First-principles data

compound, system, theory, remark, result
Ga dangling bond back-bonded to three N atoms near the interface of Si3N4 on the polar faces of Al0.25Ga0.75N, "0.6 Å into the Al0.25Ga0.75N from interface 1, the metal face, (0001), of Al0.25Ga0.75N against Si3N4, total charge 0, reaction: Ga• + H2 → Ga-H + H", r2SCAN+rVV10, "one path at one site in one model; the released atom ends up bonded, not free; an end point may not be fully relaxed; more than one step, with one saddle converged; not checked against measurements", "back-reaction barrier, E_b,rev 0.04 eV"
normally bonded O atom near the interface of amorphous Al2O3 on bixbyite In2O3(001), "0.0 Å into the amorphous Al2O3 from interface 2, total charge +1, reaction: O-H → H on another O, sought towards the channel's middle", HISS, one path at one site in one model; the products have a lower arrangement; not checked against measurements, "back-reaction barrier, E_b,rev 0.96 eV; E_FS − E_IS -0.81 eV"
monolayer h-BN, "etch step F2(g) → F (near the surface, with no covalent bond to it) + F (on 1 B) (F2 breaking its F-F bond), 1.35 nm² cell", HSE06-D3(BJ)//r2SCAN+rVV10, not checked against measurements; a spin crossing wasn't calculated; a structure isn't fully relaxed; its electronic state is in doubt, back-reaction barrier 0.23 eV
O vacancy near the (11-20)-oriented 4H-SiC/SiO2 interface, "0.0 Å into the amorphous SiO2 from interface 1, total charge 0, reaction: Si-Si + H2 → Si-H + H-Si", HISS, one path at one site in one model; may include a change elsewhere in the stack; not checked against measurements, "back-reaction barrier, E_b,rev 2.11 eV"
missing O atom near the interface of amorphous HfO2 with amorphous InGaZn4O7, "0.8 Å into the amorphous HfO2 from interface 2, total charge 0, reaction: the O vacancy + H2 → 2 H on its cations", HSE06, one path at one site in one model; may include a change elsewhere in the stack; not checked against measurements, "back-reaction barrier, E_b,rev 1.14 eV"
mono-Br-terminated Si(100)-(2×1) (one Br bonded to each dimer atom), "etch step (*Si)2(*SiBr)SiBr + HBr(g) → (*Si)(*SiBr)SiBr2 + *SiH (HBr breaking the Si-Si back bond), 1.18 nm² cell", RPBE//r2SCAN+rVV10, r2SCAN+rVV10 missed its lab check on barriers; a higher saddle may lie on the way; other bonds change too; the product probably lies well above its usual form, "transition-state energy relative to the final state, E_TS − E_FS 0.88 eV"
missing O atom near the interface of amorphous HfO2 with amorphous In2O3, "2.4 Å into the amorphous In2O3 from interface 1, total charge 0, reaction: the O vacancy + H2 → 2 H on its cations", r2SCAN, one path at one site in one model; a route with other bond changes is lower; may include a change elsewhere in the stack; not checked against measurements, "back-reaction barrier, E_b,rev 0.98 eV"
α-cristobalite SiO2(101) terminated by 4.9 non-geminal single silanol groups per nm², "reaction O-SiMe3* + SiH2Cl2 → O-SiH2Cl* + SiMe3Cl (inhibitor's displacement; following O-H* + SiMe3(NMe2) → O-SiMe3* + HNMe2; the grafted Si is bonded to one O of the surface), 1.63 nm² cell", r2SCAN+rVV10, not checked against measurements; other bonds change too, "E_b,rev referenced to the adsorbed products 2.12 eV"
clean silicon (001) surface with a 2×1 reconstruction, "reaction Si2H6(g) → Si2H5* + H* (dissociative adsorption; Si2H5 goes to the Si atom and H to the As atom) at the two atoms of one dimer (bare Si and bare As), 2.36 nm² cell", r2SCAN+rVV10, this method missed its lab check on barriers; a lower path may exist; its electronic state is in doubt, "reverse barrier height E_b,rev 1.70 eV"
missing O atom near the interface of amorphous HfO2 with amorphous SiO2, "0.3 Å into the amorphous HfO2 from interface 1, total charge 0, reaction: the O vacancy + H2 → 2 H on its cations", HSE06, one path at one site in one model; the H2 is bound to the site; not checked against measurements, "back-reaction barrier, E_b,rev 1.40 eV"
"missing O atom near the interface of amorphous SiO2 with amorphous InGaZnO4, atomistic model 2", "2.3 Å into the amorphous InGaZnO4 from interface 1, total charge +2, reaction: H in the O vacancy + H on a nearby anion → the vacancy + H2", r2SCAN, one path at one site in one model; an end point may not be fully relaxed; may include a change elsewhere in the stack; the path dips below its end; not checked against measurements, "back-reaction barrier, E_b,rev 0.01 eV"
missing O atom near the interface of amorphous Al2O3 with amorphous InGaZn4O7, "2.6 Å into the amorphous InGaZn4O7 from interface 2, total charge +2, reaction: H in the O vacancy + H on a nearby anion → the vacancy + H2", HSE06, one path at one site in one model; not checked against measurements, "back-reaction barrier, E_b,rev 0.44 eV"
"H/Si(001)-(2×1), H-covered everywhere but the reaction site", "reaction SiH2CH3* + H* → SiH2* + CH4(g) (elimination from an adsorbed fragment; the group's CH3 leaves with the other site's H) at the two atoms of one dimer (Ge-SiH2CH3 and Ge-H), 2.36 nm² cell", r2SCAN+rVV10, not checked against measurements; the path's product lies well above the lowest, "E_b,rev referenced to the adsorbed products 0.83 eV"
threefold-coordinated N with a dangling bond (bonded to three Al) near the Al2O3/Al0.25Ga0.75N(0001) interface, "1.1 Å into the Al0.25Ga0.75N from interface 2, the N face, (000-1), of Al0.25Ga0.75N against Al2O3, total charge 0, reaction: N• + H2 → N-H + H", LC-ωPBE, "one path at one site in one model; the H2 is bound to the site; the released atom ends up bonded, not free; a doubtful saddle; no saddle lies above both ends; not checked against measurements", "back-reaction barrier, E_b,rev 0.89 eV"
bare m-HfO2(001) surface, "etch step NF3(g) → F (on 2 Hf) + NF2 (on 1 Hf) (NF3 breaking its N-F bond), 1.06 nm² cell", rev-vdW-DF2//r2SCAN+rVV10, "not checked against measurements; its electronic state is in doubt; the surface is metastable, as it has a lower form", "transition-state energy relative to the final state, E_TS − E_FS 0.49 eV"
near-interface Ga dangling bond with three N back-bonds at SiO2/GaN(1-100), "0.7 Å into the GaN from interface 2, total charge 0, reaction: Ga• + H2 → Ga-H + H", r2SCAN, "one path at one site in one model; a doubtful saddle; no saddle lies above both ends; the end was held apart, and is no minimum; not checked against measurements", "back-reaction barrier, E_b,rev 0.00 eV"